r2SCAN predicts that La$_{2}$PN in P2/c (T/K = 300) has an a-axis κ$_{ph}$ within one 100 nm crystallite of 1.8 W/m·K, a grain-interior phonon thermal conductivity parallel to b at 100 nm grain size of 1.5 W/m·K and a c-axis κ$_{ph}$ within one 100 nm crystallite of 3.0 W/m·K.
r2SCAN predicts that SrPdTeO$_{6}$ in P312 (T/K = 600) has an a-axis κ$_{ph}$ within one 100 nm crystallite of 4.8 W/m·K, a grain-interior phonon thermal conductivity parallel to b at 100 nm grain size of 4.8 W/m·K and a c-axis κ$_{ph}$ within one 100 nm crystallite of 1.8 W/m·K.
r2SCAN+U predicts that ZnIn2VO6 in P1 (at 300 K) has an a-axis κ$_{ph}$ within one 100 nm crystallite of 3.6 W/m·K, a grain-interior phonon thermal conductivity parallel to b at 100 nm grain size of 3.8 W/m·K and a c-axis κ$_{ph}$ within one 100 nm crystallite of 3.5 W/m·K.
r2SCAN+rVV10 gives zirconium pentatelluride in Cmcm (T/K = 600) an a-axis κ$_{ph}$ within one 100 nm crystallite of 1.6 W/m·K, a grain-interior phonon thermal conductivity parallel to b at 100 nm grain size of 0.24 W/m·K and a c-axis κ$_{ph}$ within one 100 nm crystallite of 0.81 W/m·K.
r2SCAN+U gives Ba$_{4}$NiSbO$_{8}$ in Cmmm (T/K = 300) an a-axis κ$_{ph}$ within one 100 nm crystallite of 3.6 W/m·K, a grain-interior phonon thermal conductivity parallel to b at 100 nm grain size of 2.3 W/m·K and a c-axis κ$_{ph}$ within one 100 nm crystallite of 3.7 W/m·K.
r2SCAN gives YWN$_{3}$ in P2$_{1}$/m (T/K = 600) an a-axis κ$_{ph}$ within one 100 nm crystallite of 2.4 W/m·K, a grain-interior phonon thermal conductivity parallel to b at 100 nm grain size of 5.3 W/m·K and a c-axis κ$_{ph}$ within one 100 nm crystallite of 2.7 W/m·K.
r2SCAN+rVV10 predicts that In$_{3}$AsP$_{2}$ in Cc (T/K = 600) has an a-axis κ$_{ph}$ within one 100 nm crystallite of 4.5 W/m·K, a grain-interior phonon thermal conductivity parallel to b at 100 nm grain size of 4.1 W/m·K and a c-axis κ$_{ph}$ within one 100 nm crystallite of 4.5 W/m·K.
r2SCAN predicts that CaIn$_{2}$SnO$_{6}$ in R3 (T/K = 600) has an a-axis κ$_{ph}$ within one 100 nm crystallite of 3.4 W/m·K, a grain-interior phonon thermal conductivity parallel to b at 100 nm grain size of 3.4 W/m·K and a c-axis κ$_{ph}$ within one 100 nm crystallite of 3.1 W/m·K.